## ThAsSe (P4/nmm)
r²SCAN results
Th 6d PDOS at E_F (states/eV/Th atom): 0.29
Th 5f PDOS at E_F (states/eV/Th atom): 0.32
As 4s PDOS at E_F (states/eV/As atom): 0.023
As 4p PDOS at E_F (states/eV/As atom): 0.25
Se 4p PDOS at E_F (states/eV/Se atom): 0.032